Computed values

SCAN run on ScAlV2O8 (I-4m2) (remark: doubtful: it includes the strain energy of another functional's geometry) finished: energy of mixing from ScVO4 and AlVO4 in the I41/amd structure = 76.97 meV/atom